{"formula": "OH-terminated α-cristobalite SiO₂(101) with 4.9 OH nm⁻² as single silanols", "case": "reaction O-SiH(OH)2* + H2O → O-Si(OH)3* + H2 (co-reactant's ligand exchange; following O-H* + SiH(NMe2)3 → O-SiH(NMe2)2* + HNMe2 and then O-SiH(NMe2)2* + H2O → O-SiH(NMe2)(OH)* + HNMe2 and then O-SiH(NMe2)(OH)* + H2O → O-SiH(OH)2* + HNMe2; the grafted Si is bonded to one O of the surface), 1.63 nm² cell", "xc": "transition-state theory on RPBE//r2SCAN+rVV10", "remark": "r2SCAN+rVV10 missed its lab check on barriers; a higher saddle may lie on the way", "base-10 log of the elementary-step rate constant, in s⁻¹, from the adsorbed initial state at 300 °C": -1.7, "base-10 log of the elementary-step rate constant, in s⁻¹, from the adsorbed initial state at 400 °C": 0.4}
{"formula": "NH₂/NH-terminated β-Si₃N₄(0001) (6.0 NH₂ nm⁻², 6.0 NH nm⁻²)", "case": "loss peak (mostly the scissor of NH2 bonded to Si) in the infrared difference spectrum (after less before, reacting groups only, field normal to the surface, 20 cm-1 line width) of the step N-H* + Si(nPr)(OMe)3 → N-Si(nPr)(OMe)2* + MeOH, 1.5 nm² cell", "xc": "r2SCAN+rVV10", "remark": "such values missed their lab check in r2SCAN+rVV10; the product may have lower forms", "wave number (harmonic) [cm^-1]": 1533}
{"formula": "(0001)-oriented wurtzite Al₀.₆₇Sc₀.₃₃N between short-circuited titanium-terminated TiN(111) electrodes", "case": "8 cation planes thick, ordered alloy with zigzag chains of the rarer cation, rock-salt TiN strained to fit the film, single domain, with Si in place of all the outermost cations at its top interface, polarized toward the top interface, at the interface that the polarization points away from", "xc": "r2SCAN+rVV10", "remark": "not checked against measurements; the electrode is strained by up to 5.6%", "d(outermost film cations–first electrode plane) [angstrom]": 2.47, "rumpling of the electrode's first atomic plane [angstrom]": 0.08, "electrode Bader charge (half nearest the interface) [e/nm²]": 5.79, "average net Bader charge of the outermost N in the film [e]": -2.18, "furthest extent of the film's nitrogen beyond its last cation layer towards the electrode [angstrom]": 0.86}
{"formula": "SiH₃SiHSiH₃* on NbSi₂(101̄2) (Si-terminated) with 6.5 Br per nm² pre-adsorbed", "case": "1.53 nm² cell", "xc": "rev-vdW-DF2", "remark": "the surface itself rearranges; the layer rearranges into a higher form than its reference, and a lower one may exist; an adsorbed state may be short-lived", "Bader net charge Q_ads [e]": 0.10, "work function shift upon adsorption [eV]": -0.07, "wavenumber of the stiffest harmonic adsorbate mode [cm^-1]": 2170}
{"formula": "hydroxylated bixbyite Y₂O₃(111) slab carrying 3.1 bridge-bonded OH per nm²", "case": "band of the symmetric Mo-O stretch of O bonded to Mo and Y (one mode per cell) at the reacting site after the step O-H* + MoO2Cl2 → O-MoO2Cl* + HCl, 1.9 nm² cell", "xc": "rev-vdW-DF2", "remark": "not checked against measurements; the product may have lower forms", "integrated IR absorption intensity per cell, polarised along the surface normal [km/mol]": 74}
{"formula": "missing oxygen atom in amorphous In-Ga oxide with an In-to-Ga atomic ratio of 3:1", "case": "Fermi level at the conduction band minimum, against ½O2", "xc": "DFT-HSE06", "remark": "a learned potential made the glass; not checked against measurements", "std. dev. of formation energy over sites, q = +2 [eV]": 0.52}
{"formula": "clean (100)-oriented TiN surface", "case": "Si atom (in Br3Si; bonded to 3 Br, and to Ti of the surface) of reacted SiBr4 (split into Br3Si (on Ti) and Br (on Ti)), coverage 0.86 per nm²", "xc": "RPBE ΔSCF on r2SCAN+rVV10 geometries", "remark": "not checked against measurements; other products may be lower", "XPS chemical shift of Si 2p3/2 vs. Si bonded to 4 Br in SiBr₄(g) (adsorbate-free surface work function added) [eV]": -5.18}
{"formula": "the gas-phase abstraction Ga(CH3)3 + F → Ga(CH2)(CH3)2 + HF", "xc": "CCSD(T)//ωB97X-D3(BJ)", "remark": "the same calculation in ωB97M-V missed its lab check on activation energies; its basis overbinds saddles with such heavy atoms, so the barrier is probably too low", "activation enthalpy at 298 K relative to the separated reactants on the doublet surface [kJ mol⁻¹]": -152.3}